Computed values

[DFT (r2SCAN)] KRhSe2 [R-3m], -2% uniaxial strain along [0001]: calculated direct band gap = 1.216 eV
[HSE06+D3(BJ)] CH7N7O4 [Pc, monoclinic]: calculated E_gap = 3.8 eV
[DFT (r2SCAN)] W3MoO12 [Pmmm], -1.6% biaxial strain in the (010) plane: energy difference ΔE with respect to the unstrained lattice = 10.82 meV/atom, average in-plane stress (tensile positive) = -7.802 GPa
[rVV10] CH3N3O2S [P-1, triclinic], +1% uniaxial strain along [001] (remark: doubtful): directional harmonic mean hole mass ⟨1/m_h*⟩⁻¹ = 4.544 mₑ
[hybrid DFT (HSE06)] CaBi2ZrO6 [R3]: calculated E_gap = 4.4 eV
[rev-vdW-DF2] ordered In0.5Ga0.5Cl3 [C2, monoclinic]: calculated direct band gap = 3.423 eV
[HISS] Ga2CaSe2Te2 [Cccm, orthorhombic]: calculated direct band gap = 2.217 eV, directional harmonic mean hole mass ⟨1/m_h*⟩⁻¹ = 0.513 mₑ
[DFT (r2SCAN)] bromoform (CHBr3) [P63, hexagonal] (remark: doubtful): electron effective mass m* = 1.97 mₑ